Calculated properties

| Compound | Space group | Theory | Result |
|---|---|---|---|
| Li5PS4F2 | Amm2 | DFT (r2SCAN) | electron effective mass m_n* (density of states) 1.1 m_e; effective density of states for electrons at T = 300 K 2.8e+19 cm⁻³; gap to the next-higher conduction band 1.05 eV; effective mass of holes 1.4 m_e; m_dh* 2.5 m_e; effective density of states for holes at T = 300 K 1e+20 cm⁻³ |
| hexagonal ordered Ba₀.₂₅Sr₀.₇₅MnO₃ | P-6m2, no. 187 | r2SCAN+U | electron effective mass m_n* (density of states) 5.3 m_e; effective density of states for electrons at T = 300 K 3e+20 cm⁻³; energy difference from the first conduction band to the next with the same spin 0.00 eV; effective mass of holes 2.1 m_e; m_dh* 1.9 m_e; effective density of states for holes at T = 300 K 6.4e+19 cm⁻³ |
| monoclinic C₁₄H₈Cu₂N₁₄ | P2₁/c, no. 14 | r2SCAN+rVV10 | electron effective mass m_n* (density of states) 15 m_e; effective density of states for electrons at T = 300 K 1.5e+21 cm⁻³; energy difference from the first conduction band to the next with the same spin 0.00 eV; effective mass of holes 5.5 m_e; m_dh* 5.3 m_e; effective density of states for holes at T = 300 K 3.1e+20 cm⁻³ |
| NaLiUCl6 | P-31c | r2SCAN+U | electron effective mass m_n* (density of states) 27 m_e; effective density of states for electrons at T = 300 K 3.4e+21 cm⁻³; energy difference from the first conduction band to the next with the same spin 0.00 eV; energy offset to the CBM of the other spin channel 0.90 eV; effective mass of holes 20 m_e; m_dh* 14 m_e |